Calculated properties

bare ZnO(10-10) in the wurtzite structure, ordered monolayer of the phosphonic acid C6H7O3P (R-PO(OH)2 → RPO3H* + H*, R = phenyl, H* on a surface anion), 2.98 molecules/nm², 1 per cell by rev-vdW-DF2 -> average number of bonds to the surface 2 per molecule, average O–Zn bond length (molecule–surface) 1.96 Å
h-BN (P63/mmc), C on B's site next to N on B's site, at the measured lattice, charge 0, spin 1/2, about C1 symmetry, nucleus: N with 1 C at 1.28 Å and 1 B at 1.44 Å, 2.21 Å from the atom with the most spin by HSE06 -> principal component of A(¹⁴N) with the smallest absolute value 29.8 MHz, intermediate-magnitude principal value of the ¹⁴N hyperfine tensor 30.8 MHz, ¹⁴N HFC tensor principal value of greatest magnitude 41.3 MHz, core polarisation term of the ¹⁴N isotropic HFCC -2.17 MHz
Ir(111), with a quarter layer of O in fcc hollows (2×2), band of the bend of CH bonded to two C and Ir (the 6th highest in wavenumber of 6 such; 3 modes per cell) at the reacting site after the step RuCp2 → Ru(C5H5)* + C5H5*, supercell cross-section 1.0 nm² by r²SCAN+rVV10 (remark: such values missed their lab check in r2SCAN+rVV10; the product may have lower forms) -> harmonic wave number of the lowest-energy mode in the band 851 cm-1, upper end of the band's harmonic frequency range 873 cm-1
ligand redistribution Ti(CH3)Cl3(g) + SiH2Cl2(g) → TiHCl3(g) + SiHCl2CH3(g) by transition-state theory with Eckart tunneling on r²SCAN-D4//ωB97X-D3(BJ) (remark: not checked against measurements) -> log10(k∞/cm³ molecule⁻¹ s⁻¹) at 100 °C -29.6, log10(k∞/cm³ molecule⁻¹ s⁻¹) at 200 °C -26.7, log10(k∞/cm³ molecule⁻¹ s⁻¹) at 300 °C -24.8, log10(k∞/cm³ molecule⁻¹ s⁻¹) at 400 °C -23.5
the gas-phase protolysis IrClF5 + HCl → IrCl2F4 + HF by r²SCAN-D4//ωB97X-D3(BJ) (remark: the same calculation in ωB97M-V missed its lab check on transition metals' reaction enthalpies; strong spin-orbit coupling is left out) -> molar reaction enthalpy ΔrH at T = 298 K -30.0 kJ/mol
hexagonal GeO2, P–Y defect pair (P_Ge–Y_Ge), lowest-energy configuration for each charge state by DD-r²SCAN (remark: not checked against measurements) -> minimum principal component of the elastic dipole tensor for q = 0 (positive = expansive) -1.6 eV, intermediate eigenvalue of the elastic dipole tensor in charge state 0 (positive for lattice expansion) 3.6 eV, P1 in the 0 charge state (elastic dipole principal values ordered P1 ≥ P2 ≥ P3, positive for dilatation of the crystal) 9.6 eV
reactant complex of the gas-phase reaction Ru(cyclo[CHCHCHCHN])(EtCp) + C6H5OH → Ru(OC6H5)(cyclo[CHCHCHCHN]) + EtCpH, singlet; second reactant: a molecular model of a phenolic hydroxyl; surface modeled: an oxidised carbon mask, or a resist; EtCpH: 1-ethylcyclopentadiene by PW6B95-D3(BJ)//ωB97X-D3(BJ) (remark: not checked against measurements) -> 298 K enthalpy referenced to the isolated reactants -50.4 kJ/mol
amorphous Nb2O5, reaction Nb-O + NH3 → Nb-NH2 + H-O of one molecule with one Nb-O bond, at one 2.01 Å bond picked as typical, with the attacked Nb bonded to 5 O, and the leaving O to 3 Nb at angles of 105° and 124° to the bond by r²SCAN+rVV10 (remark: this method missed its lab check on reaction energies; a learned potential made the glass; other bonds change too; the search is unsure in glasses with a metal) -> change in Gibbs free energy on reaction at 1 bar per gaseous species and 25 °C 0.95 eV, change in Gibbs free energy on reaction at 1 bar per gaseous species and 400 °C 1.61 eV, change in Gibbs free energy on reaction at 1 bar per gaseous species and 900 °C 2.44 eV
amorphous In-Ga-Zn oxide (In:Ga:Zn = 2:1:3), Ga atom (with a share of the trapped electrons; neighbours O at 1.86, 1.88 and 1.94 Å; nearest metal Zn at 2.53 Å; 1.56 Å from the defect) at an O vacancy (charge 0; the missing O was bonded to 1 Ga and 3 Zn; nearest metals Ga at 1.6 Å, Zn at 1.7 Å, Zn at 1.9 Å, Zn at 2.4 Å and Zn at 3.4 Å) by r2SCAN (remark: not checked against measurements; a learned potential made the glass; with the core hole its sign may differ) -> initial-state contribution to the Ga 1s binding energy shift from the average over Ga atoms in the defect-free film 0.12 eV, Ga 1s binding energy shift in the initial-state approximation, relative to the same atom without the defect 0.31 eV
Ti5Si3 (P63/mcm), one He atom captured by the Ti monovacancy, energetically preferred site on the Ti sublattice by r²SCAN+rVV10 on rescaled r²SCAN geometries (remark: not checked against measurements) -> base-10 logarithm of the number of vacancies per host atom needed to bind half of the helium atoms at 100 °C -12.4, base-10 logarithm of the number of vacancies per host atom needed to bind half of the helium atoms at 400 °C -7.2, base-10 logarithm of the number of vacancies per host atom needed to bind half of the helium atoms at 800 °C -4.8
Al(EtCp)Cl adsorbed on Al/Ru-terminated RuAl(110) by rev-vdW-DF2 (remark: an adsorbate's ring lies on the surface, and has nearly left its metal; some starts fell apart, so it may be short-lived) -> total net Bader charge summed over the adsorbate atoms 0.06 e, ΔΦ upon adsorption (1 adsorbate per 1.01 nm²) -0.21 eV, highest-frequency harmonic mode of the adsorbate 3078 cm-1
amorphous InGaZnO_x (In/Ga/Zn molar ratio 1/4/1), O atom (bonded to 3 Ga at 1.83 to 1.90 Å), quenched, defect-free, sample ID 5 by r²SCAN with semicore states (remark: such values missed their lab check; a learned potential made the glass) -> ¹⁷O quadrupolar coupling constant C_Q 5.64 MHz
cubic CdS (F-43m), Pd interstitial (Pd_i) by HSE06 (remark: a lower state may be missing; a further charge may be stable; this method missed its lab check) -> lower limit of the stable charge states 0.00 e
TaCl5 adsorption complex on clean Al(111), intact molecule, surface coverage 0.91 nm^-2 by r²SCAN+rVV10 (remark: this method missed its lab check) -> adsorption energy, defined as E(adsorbate/surface) − E(surface) − E(free adsorbate) -1.30 eV
diffusion of Ga along the fcc Cu Σ5 (310)[001] symmetric tilt GB by PBEsol (remark: the same calculation in r2SCAN missed its lab check) -> migration barrier of the Ga_Cu–V_Cu complex in the [001] direction 0.68 eV, migration barrier of the Ga_Cu–V_Cu complex in the [1-30] direction 0.80 eV, migration energy of the Ga interstitial or interstitialcy along [001] 0.46 eV, migration energy of the Ga interstitial or interstitialcy along [1-30] 0.72 eV
SiO2(101) (α-cristobalite, single SiOH: 4.9 nm⁻²), O atom (in a molecule with no bond to the surface; bonded to C; one of 6 alike) of intact adsorbed dicobalt hexacarbonyl tert-butylacetylene, 0.61 nm⁻² coverage by PBEsol ΔSCF on r²SCAN+rVV10 geometries (remark: its lab check passed, but had no case like this) -> O 1s core-level binding energy (CLBE, from the surface's pre-adsorption vacuum level, aligned to one measured peak) 539.12 eV, O 1s relative binding energy (substrate line set to zero) 1.18 eV
bare W(110) surface, I atom (bonded to 3 W of the surface) of reacted TiI4 (split into I3Ti (on W) and I (on W)), 0.88 nm⁻² coverage by PBEsol ΔSCF on r²SCAN+rVV10 geometries (remark: its lab check passed, but had no case like this; other products may be lower) -> I 3d5/2 BE (vs. EF, one-point calibration to experiment) 620.45 eV
a single Zr adatom on Nb(110) by PBEsol (remark: the same calculation in r2SCAN+rVV10 missed its lab check on metal adatoms) -> adatom adsorption energy, E_ads = E(slab+atom) − E(slab) − E(atom) -6.021 eV
cubic CaF2, O–F defect pair (O_F–F_i), charge -1, C3v symmetry, local vibrational mode: the 3rd highest of 3, mostly of atoms other than the defect's O and F by r2SCAN (remark: may lie within the host's longitudinal optical band) -> ω_harm 447 cm-1
scandium-doped HfO2 in the polar Pca2_1 phase, Sc on 12.5% of cation sites with compensating V_O on 3.12% of O sites, 0% biaxial strain relative to the polar phase's (111) plane, lowest-energy orientation for this phase, one Hf28Sc4O62 SQS cell by PBEsol (remark: not checked against measurements) -> short lattice constant of the pseudocubic cell 5.033 Å, intermediate pseudocubic lattice parameter 5.063 Å, long-axis lattice parameter of the pseudocubic cell 5.194 Å
HfZrO4 (Pc), C–C defect pair (C_O–C_O), polar orthorhombic phase, Hf and Zr in alternate (001) planes, charge -1, spin 1/2, on the O site with 2 Hf and 2 Zr at a mean 2.19 Å and the O site with 2 Hf and 2 Zr at a mean 2.19 Å, about C1 symmetry, nucleus: O with 2 Hf at 2.12 to 2.23 Å and 2 Zr at 2.17 to 2.24 Å, 2.85 Å from the atom with the most spin by r²SCAN on HSE06 geometries (remark: this charge is never the stable one) -> ¹⁷O quadrupole coupling constant -1.32 MHz, integrated spin magnetization in the atom's Voronoi volume 0.011 electrons
gamma-InSe, substitutional Sn on the Se site (Sn_Se), substitutional site 3a, coordination number 3 with In ligands, mean bond length at the site 2.65 Å by HSE06 (remark: a charge may not be stable) -> E(2+/0) - E_VBM 0.15 eV, E_CBM - E(2+/0) 1.00 eV
alpha-Al2O3 (R-3c), C on Al's site next to La on Al's site, charge 0, spin 1/2, about C1 symmetry, nucleus: O with 1 C at 1.34 Å and 2 Al at 1.90 to 2.05 Å, 1.34 Å from the atom with the most spin by r²SCAN on HSE06 geometries (remark: in a test radical the isotropic part was over 25% off the all-electron value) -> a_iso(¹⁷O) -43.3 MHz, ¹⁷O dipolar hyperfine coupling T (A∥ = a_iso + 2T) -13.6 MHz
gallium zinc oxide (amorphous, 1 Ga per 2 Zn), H atom (neighbours Zn at 1.59 Å (which has 3 O), Zn at 1.68 Å (3 O); nearest O at 2.43 and 2.61 Å) at interstitial H (charge -1; as H on metal; nearest metals Zn at 1.6 Å, Zn at 1.7 Å, Ga at 2.5 Å, Zn at 2.9 Å and Zn at 2.9 Å) by HSE06 on r²SCAN geometries (remark: such values missed their lab check, which had only other elements; a learned potential made the glass; usually not the lowest form at this charge; includes a lasting rearrangement of the glass) -> ²H quadrupolar coupling constant (C_Q) 0.081 MHz, asymmetry parameter of the nuclear quadrupole interaction 0.34